compound	functional	reaction energy [kJ/mol]
AlH insertion into H$_{3}$Si-OH	CCSD(T) (PySCF, basis: cc-pV(T+d)Z)	-162.77